Formula, Symmetry, Case, Method, Remark, DOS near E_F (about ±0.2 eV) [states/eV per atom]
cubic Cd3Ni(111) slab, "Pm-3m, No. 221", thickness t = 9.5 Å, BLYP, doubtful, 0.616